Calculated properties

With PET-MAD-S 1.6 (machine-learned potential), we obtain for Ga5P2As2Sb (Imm2) a lowest optical phonon at the zone centre (negative if imaginary) of 57.37 cm⁻¹.

With PET-OMat-S (machine-learned potential), we obtain for tetragonal Fe4CoPd5 (No. 123) a bulk modulus of 141 GPa.

Calculations on a sheet of Bi2SSeTe with PBE+D3(BJ) yield a lowest optical phonon at the zone centre (negative if imaginary) of 42.69 cm⁻¹.

Calculations on orthorhombic Hf2CoNi3Si4 (No. 21) (+0.75% biaxial strain in the (001) plane) with DFT (PBE) yield a volume of 13.7 Å³ per atom.

With DFT (PBE), we obtain for hexagonal GeC (No. 186) (on the lattice of SiC) (remark: without LO-TO splitting) a highest zone-center phonon frequency of 887 cm⁻¹.

In experiments on unstrained TaGe2 (CrSi2 type, P6222), the density is 11.28 g/cm³ (pycnometric). In experiments on unstrained TaGe2 (hexagonal, P6222), a = 4.95, c = 6.74 Å. Calculations on CrSi2-type TaGe2 (+0.5% uniaxial strain along [0001]) with r2SCAN meta-GGA yield a lattice constant a of 4.967 Å, a lattice constant c of 6.777 Å, a density of 11.22 g/cm³, a mean distance to the nearest neighbour of 2.669 Å, a shortest distance from Ge to its first shell of neighbours of 2.662 Å and a longest distance from Ge to its first shell of neighbours of 2.894 Å.

With r2SCAN meta-GGA, we obtain for monoclinic Ga6P5As (No. 8) a hole mass (harmonic mean over directions) of 0.211 m_e.

With DFT (PBEsol), we obtain for monoclinic TaAsO (No. 14) a density of 9.889 g/cm³, a mean distance to the nearest neighbour of 2.210 Å, a lattice constant a of 6.091 Å, a lattice constant b of 5.643 Å, a lattice constant c of 5.391 Å and a β of the conventional cell of 99.81 °.

Calculations on BaSrMgTeO6 (F-43m) with DFT (PBEsol) yield a volume of 12.9 Å³ per atom.

Experiment gives GaP (F-43m) an electronic permittivity of 9.11 (300 K) and a refractive index of 3.45 (zincblende, 298 K). With PW91, we obtain for cubic GaP a mean electronic relative permittivity of 10.65, a long-wavelength refractive index (mean over directions) of 3.264 and a birefringence (extraordinary less ordinary index) of 0.000.

Calculations on hexagonal Ga2CO (No. 187) with DFT (PBEsol) yield a formation energy of -0.41 eV per atom.

With DFT (PBEsol), we obtain for orthorhombic Fe3NiB2 (No. 42) (-3% uniaxial strain along [001]) a net magnetic moment of 0.95 μB per atom.